First-principles data

the reaction Ni(iPr-amd)2* → Ni(iPr-amd)* + iPr-amd* on Al/Ni-terminated NiAl(110) precovered with 8.5 H per nm² (1.64 nm² cell, iPr-amd: N,N'-diisopropylacetamidinate) was studied in RPBE//rev-vdW-DF2 (remark: the barrier may be far too high, as the path may not begin at the reactant's lowest pose; the surface itself rearranges; any barrier to entering the layer is left out; DFT didn't follow the whole path), where its transition-state energy relative to the gas-phase reactant equals 2.01 eV.
Within rev-vdW-DF2, the reaction CH3CH2OH* → CH3CH2O* + H* on Rh(111) precovered with 1.3 hfac per nm² (1.57 nm² cell, hfac: hexafluoroacetylacetonate) (remark: this method missed its lab check on clean surfaces' barriers; any barrier to entering the layer is left out) is found to have a transition-state energy relative to the gas-phase reactant of -0.09 eV.
the reaction MoO2(acac)2* → MoO2(acac)* + acac* on Mo(110) precovered with 4.6 H per nm² (1.75 nm² cell, acac: acetylacetonate) was studied in RPBE//rev-vdW-DF2 (remark: the barrier may be too high, as the path starts above the reactants' lowest state; only an estimate, as no saddle converged; further bonds break past the saddle), where its transition-state energy relative to the gas-phase reactant equals -1.75 eV and its ΔE_a,app (covered − clean), with gas-phase reference states equals 0.77 eV.
the reaction RuCp2* → Ru(cyclo[CCHCHCHCH])(Cp)* + H* on Ru(10-15) precovered with 8.9 O per nm² (slab cell with a surface area of 1.69 nm²) was studied in RPBE//rev-vdW-DF2 (remark: the layer has a lower arrangement that the search missed; the layer rearranges into a higher form than its reference, and a lower one may exist; the search may have missed a lower arrangement of the layer), where its transition-state energy relative to the gas-phase reactant equals 2.05 eV.
the reaction Ir(CH2CHCHCH2)(Cp)* → Ir(CH2CHCHCH)(Cp)* + H* on Ir(100) was studied in RPBE//rev-vdW-DF2, where its transition-state energy relative to the gas-phase reactant equals 0.97 eV.
Within RPBE//rev-vdW-DF2, SiCl3OH* → SiCl3* + OH* on tetragonal WSi2(112) (Si-terminated) with 12.9 O/nm² preadsorbed (slab cell with a surface area of 1.24 nm²) (remark: the surface itself rearranges; may include a further rebuilding of the surface; only an estimate, as no saddle converged) is found to have a transition-state energy relative to the gas-phase reactant of 1.79 eV.
the dissociation of adsorbed SiH3Cl into adsorbed SiH3 and Cl on the O-covered, Si-terminated Mo3Si(110) surface (17.0 O nm⁻²) (slab cell with a surface area of 1.35 nm²) was studied in r²SCAN+rVV10//rev-vdW-DF2 (remark: the same calculation in rev-vdW-DF2 missed its lab check on clean surfaces' barriers; the layer has a lower arrangement that the search missed; the barrier may be too high, as the path starts above the reactants' lowest state; the surface itself rearranges; counts from the reactant's rearranged layer; the top may be too high, as its layer is in a higher form than the reactant's; the search may have missed a lower arrangement of the layer; may include a further rebuilding of the surface), where its transition-state energy relative to the gas-phase reactant equals 2.65 eV.
the reaction SiH3N(CH3)2* → N(CH3)2* + SiH3* on Si-terminated tetragonal MoSi2(112) precovered with 16.9 Si per nm² (1.24 nm² cell) was studied in optB88-vdW//rev-vdW-DF2 (remark: the same calculation in rev-vdW-DF2 missed its lab check on clean surfaces' barriers; the layer has a lower arrangement that the search missed; the surface itself rearranges; the layer rearranges into a lower form than its reference), where its transition-state energy relative to the gas-phase reactant equals -0.85 eV and its ΔE_a,app (covered − clean), with gas-phase reference states equals -0.02 eV.
the reaction NiCp2* → Ni(cyclo[CCHCHCHCH])(Cp)* + H* on Ni/Si-terminated NiSi(111) precovered with 3.9 I per nm² (1.54 nm² cell) was studied in optB88-vdW//rev-vdW-DF2 (remark: the same calculation in rev-vdW-DF2 missed its lab check on clean surfaces' barriers; any barrier to entering the layer is left out), where its transition-state energy relative to the gas-phase reactant equals -0.53 eV.
SiI2(ads) → SiI(ads) + I(ads) on NbSi2(10-12) (Si termination, Si precoverage 15.6 nm⁻²) (slab cell with a surface area of 1.53 nm²) was studied in RPBE//rev-vdW-DF2 (remark: the layer has a lower arrangement that the search missed; the surface itself rearranges; the layer is metastable), where its transition-state energy relative to the gas-phase reactant equals -1.34 eV.
Within optB88-vdW//rev-vdW-DF2, the reaction ScCp2Cl* → ScCp2* + Cl* on Al/Sc-terminated Al3Sc(111) precovered with 10.3 H per nm² (slab cell with a surface area of 2.03 nm²) (remark: the same calculation in rev-vdW-DF2 missed its lab check on clean surfaces' barriers; any barrier to entering the layer is left out) is found to have a transition-state energy relative to the gas-phase reactant of -0.79 eV.